Computed values

Sc2Te3 in No. 11
functional: GGA-PBEsol
remark: without LO-TO splitting
maximum zone-center phonon frequency (no LO-TO splitting): 265 1/cm

TaV3P2 in No. 107
functional: PBEsol+DMFT
max. long-lived d moment (PM state): 0.508 μB
instantaneous d-shell moment (maximum over sites): 1.967 μB
quasiparticle mass enhancement: 1.296

InGa3Sb4 in No. 160
functional: GGA-PBEsol
modulus of rigidity (Hill average): 25.88 GPa
VRH Young's modulus: 65.91 GPa
elastic stiffness coefficient c11: 85.06 GPa
elastic stiffness coefficient c12: 31.32 GPa
elastic stiffness coefficient c13: 27.21 GPa
elastic stiffness coefficient c33: 94.24 GPa

ZrCo2BSi in No. 107
functional: SevenNet-l3i5 (machine-learned potential)
bulk modulus B0: 213 GPa

BaCuF4 in P4/mbm
functional: SevenNet-l3i5 (machine-learned potential)
wavenumber of the lowest-lying optical phonon at the Brillouin zone centre (negative if imaginary): 20.97 1/cm

ScNiF6 in No. 148, external pressure of 1.5 GPa
functional: GGA-PBEsol
remark: doubtful
average volume per atom: 12 Å3/atom

MgCu4Al in No. 216
functional: r2SCAN meta-GGA
theoretical energy gap: 0.0 eV

Hf4Te3Se in No. 5
functional: GGA-PBEsol
bulk modulus B0: 119 GPa

MgIrZn in No. 74
functional: r2SCAN meta-GGA
electron-phonon resistivity at 300 K: 19 micro-ohm cm

CsNO3 in Pmmn, -1% biaxial strain in the (100) plane
functional: SOGGA
wavenumber of the lowest-lying optical phonon at the Brillouin zone centre (negative if imaginary): 40.22 1/cm
ε∞ (isotropic average): 2.576
orientationally averaged refractive index in the long-wavelength limit: 1.605
experiment: unstrained CsNO3 (hexagonal, P31): refractive index = 1.55

NiCu4 in No. 87
functional: optPBE-vdW
electronic density of states near the Fermi level (within about 0.2 eV): 0.436 states/eV per atom

Ti4PtAg in No. 123
functional: HSE06 hybrid DFT
E_f: -0.4 eV atom⁻¹